Computed values

When beta-niobium hemicarbide (11-20) (8.1 Å slab) is calculated with r2SCAN+SOC, the density of states within about 0.2 eV of the Fermi energy is 0.665 states/eV per atom. When the (010) surface of Cu2TeSe3 [Cc] (11.4 Å film) is calculated with WC, the E_vac − E_VBM is 4.76 eV.